Calculated properties

Q: What does DFT-PBE give for the (11-20) surface of NiSnAs2 (R3m) (6.0 Å film)?
A: The surface energy is 0.49 J/m².

Task: estimate the DFT-HSE06 result for a (11-20) slab of ordered Ga0.4Al0.6Sb (Cm) (film 8.7 angstroms in thickness).
Answer: electron affinity 3.83 eV

Q: What does DFT-PBEsol give for the (110) surface of TaWMo2 (Fm-3m) (6.8 Å film) (remark: doubtful: it includes the strain energy of another functional's geometry)?
A: The surface energy is 3.34 J/m².

Task: estimate the DFT (LDA) result for the (001) surface of orthorhombic NiGe (Pnma) (8.6 Å film) (remark: doubtful: it includes the strain energy of another functional's geometry).
Answer: surface energy 1.91 J/m²

Task: estimate the DFT-PBE result for the (010) surface of Ni2GeSi (Pmc21) (11.5 Å film).
Answer: work function 4.37 eV

Task: estimate the PBE+D3(BJ) result for Bi2As2SeTe5 (P2/m).
Answer: energy of formation -0.10 eV per atom

Task: estimate the PBE+D3(BJ) result for the As(Sn) defect in GeSiCSn (R3m) (1 in every 7 substituted).
Answer: density of states within about 0.4 eV of the Fermi level 0.131 states/eV per atom

Q: What does mBJ give for Zn5BeO6 (P31m)?
A: The mean electron mass is 0.37 electron masses.

Task: estimate the DFT-PBE result for a (110) slab of Cr2Nb2CN (P4mm) (film 6.4 angstroms in thickness) (remark: doubtful).
Answer: work function 4.00 eV

Task: estimate the DFT-r2SCAN result for a (11-20) slab of rhombohedral Bi (R-3m) (film 9.2 angstroms in thickness) (remark: doubtful).
Answer: density of states within about 0.2 eV of the Fermi level 0.197 states/eV per atom

Q: What does DFT-PBE give for the neutral V(Al) defect (site 3 of 3) in Al3BAs4 (R3m) (supercell size: 32 atoms)?
A: The theoretical gap between filled and empty levels is 0.000 eV.

Q: What does DFT-PBEsol give for the Sn(Sb) defect (next to 1 Cd and 3 In) in CdInSrSb2 (P3m1) (doped with 16.7% tin)?
A: The density of states within about 0.4 eV of the Fermi level is 0.273 states/eV per atom.

Q: What does DFT-PBEsol give for the Bi(Si) defect (site 2 of 2) in La2Si2O7 (P2_1/m) (doped with 12.5% bismuth)?
A: The net spin moment of the cell is 1 μB and the largest spin moment on one atom is 0.261 μB.

Task: estimate the DFT-r2SCAN result for a (11-20) slab of HgCdSTe (P3m1) (film 8.7 angstroms in thickness).
Answer: theoretical band gap 1.59 eV

Q: What does DFT-PBEsol give for the C(N) defect (next to 3 Al and 1 Sc) in Al2GaScN4 (Pm) (+3% in-plane biaxial strain, (010)-oriented (hexagonal parent {11-20}), doping level 1 in 16)?
A: The lattice constant a is 5.293 Å, the lattice constant b is 3.181 Å, the lattice constant c is 5.767 Å, the mean distance from the doped site to its 4 nearest neighbours is 2.076 Å and the change in volume per atom is 0.715 %.

Q: What does DFT-PBEsol give for the Sn(As) defect in GaInAsSb (R3m) (doped with 25% tin)?
A: The theoretical gap between filled and empty levels is 0.000 eV.